## alpha-quartz SiO2, C–F defect pair (C_Si–F_O), 0 charge state, S = 1/2, symmetry close to C1
HSE06 results
total spin population on the C atoms: 0.67 electrons
total spin population on the F atoms: 0.00 electrons
total spin population on the O atoms: 0.31 electrons
total spin population on the Si atoms: 0.02 electrons